Simulation summary

crystal  symmetry  case  method  remark  result
4H-SiC  P6$_3$mc, no. 186  Mn at the Si position, 4H polytype, charge -2, spin 5/2, on the hexagonal site of Si, about C3v symmetry, nucleus: C with 4 Si at 1.88 to 1.90 Å, 3.61 Å from the atom with the most spin, mean of 3 alike  r²SCAN on HSE06 geometries  -  net spin on the atom (in its Voronoi cell) 0.006 electrons
monoclinic ZrO$_2$  P2$_1$/c, no. 14  O vacancy neighboring C at the O position, charge +1, spin 1/2, on the O site with 4 Zr at a mean 2.21 Å and the O site with 3 Zr at a mean 2.09 Å, about C1 symmetry, nucleus: O with 4 Zr at 2.14 to 2.34 Å, 2.67 Å from the atom with the most spin  hybrid DFT (HSE06)  this charge is never the stable one  net p spin on the atom (in its PAW sphere) 0.048 electrons
hydrolysis of the Si–C bond in Si(OH)$_2$F-CH$_2$SiH$_3$ (a cluster model of SiC or SiCO) by water in aqueous solution  -  3 further explicit waters, in pure water, associative path  PBE0-D3(BJ)/SMD//B3LYP-D4  this method missed its lab check  Gibbs energy of the reactant complex relative to the separated reactants (25 °C) 4.8 kJ/mol; Gibbs energy of the intermediate relative to the separated reactants (adduct, 25 °C) 77.8 kJ/mol; Gibbs energy of the second transition state relative to the separated reactants (Si-C breaks and 3 H transfers, 25 °C) 165.7 kJ/mol; Gibbs energy of the product complex relative to the separated reactants (25 °C) -61.6 kJ/mol
amorphous indium gallium zinc oxide with an atomic ratio of In:Ga:Zn = 3:1:2  -  O atom (bonded to 1 Ga and 3 Zn; to 1 Ga and 2 Zn without the defect; 3.96 Å from the defect) at an O vacancy (charge +2; the missing O was bonded to 1 In and 3 Zn; nearest metals Zn at 2.2 Å, In at 2.3 Å, Zn at 2.5 Å, Zn at 2.5 Å and Zn at 3.4 Å)  DFT (r2SCAN)  such values missed their lab check; a learned potential made the glass  quadrupole coupling C_Q of ¹⁷O 5.30 MHz; field-gradient asymmetry η 0.18
amorphous indium gallium zinc oxide with an atomic ratio of In:Ga:Zn = 4:2:3  -  In atom (bonded to 5 O at 2.06 to 2.38 Å), defect-free, quenched sample 4  HSE06 on r²SCAN geometries  such values missed their lab check, which had only other elements; a learned potential made the glass  quadrupole coupling C_Q of ¹¹⁵In 105 MHz
C–S pair (neutral atoms, isolated)  -  lowest electronic state found, classical scattering by the repulsive part of the potential, by centre-of-mass energy  scalar-relativistic ωB97M-V  not checked against measurements; the basis may hold a barely bound electron too tightly  momentum-transfer cross section (at 3000 eV) 0.153 Å²
wurtzite AlN with Be on 4.17% of the cation sites and Ge on 4.17% of the cation sites  -  stress-free, one quasi-random Al44Be2Ge2N48 cell  r²SCAN+rVV10  not checked against measurements  lattice constant a 3.095 Å; lattice constant c 4.963 Å
the gas-phase dissociative ionization e⁻ + ScCl2(OiPr) → ScCl2 + OiPr⁺ (rearranged) + 2 e⁻  -  -  PBE0-D3(BJ)//ωB97X-D3(BJ)  not checked against measurements  thermochemical threshold energy at 0 K 10.73 eV
cubic IrAl intermetallic  Pm$\bar{3}$m, no. 221  isolated [100] nanowire with a diameter of 0.83 nm, made, 12 atoms per repeat, as Al6Ir6, 300 K, current along the wire  PBEsol on rescaled r²SCAN geometries  not checked against measurements  ballistic conductance (Fermi level shifted by -0.2 eV) 6.22 G₀; ballistic conductance (Fermi level shifted by -0.1 eV) 6.85 G₀; ballistic conductance (Fermi level shifted by +0.1 eV) 6.35 G₀; ballistic conductance (Fermi level shifted by +0.2 eV) 5.80 G₀
the reaction SiCl2SiCl3* → SiCl3* + SiCl2* on Si-terminated tetragonal MoSi2(112) precovered with 7.3 N per nm²  -  1.24 nm² cell  harmonic transition-state theory on optB88-vdW//rev-vdW-DF2  the same calculation in rev-vdW-DF2 missed its lab check on clean surfaces' barriers; the surface itself rearranges; the layer has a lower arrangement that the search missed; may include a further rebuilding of the surface; a lower path, on which other bonds change too, may exist  log10 of the forward rate constant in s⁻¹ (200 °C) -2.9; log10 of the forward rate constant in s⁻¹ (300 °C) -0.2; log10 of the forward rate constant in s⁻¹ (400 °C) 1.7
bare W(110) versus amorphous HfO2 with 6.7 OH per nm²  -  initial uptake of tetrakis(dimethylamido)hafnium after the inhibitor thiophene (100 Pa; a full layer wherever it stays), precursor at 10 Pa  transition-state theory on rev-vdW-DF2//r²SCAN+rVV10 (no better than guessing on published processes)  this method missed its lab check on sticking probabilities; first steps on ideal surfaces, not a film's selectivity; one patch of a glass that a learned potential made; this approach missed its lab check on selectivity; uptake on W(110) is rough  log10 of the uptake rate on W(110) over that on HfO2 (150 °C) -11.9; log10 of the uptake rate on W(110) over that on HfO2 (250 °C) -11.7; log10 of the uptake rate on W(110) over that on HfO2 (350 °C) -11.3
Si(111), with one Cl on each top Si atom, after adsorbing 10.4 Cl per nm²  -  reaction Cl(g) → Cl(surface), 1.15 nm² cell  rev-vdW-DF2//r²SCAN+rVV10  r2SCAN+rVV10 missed its lab check on metals; a rebuilt layer, which a real surface needn't reach  mean reaction energy (from zero up to this coverage) -2.78 eV